Computed values

formula, space group, system, theory, calculated energy band gap [eV], measured
C16H8N2, P-1, at 3 GPa, SCC-DFTB+LJ (tight binding), 1.9, -
AlGa3TeSeS2, P1, P1 order with 50% unlike pairs, HSE12s, 1.9, -
β-brass (CuZn), Pm-3m, -, DFT-r2SCAN, 0.0, "band gap = 0 eV (metallic, no gap)"
Ni5SnAs2, Immm, -, DFT-HSE06, 0.0, -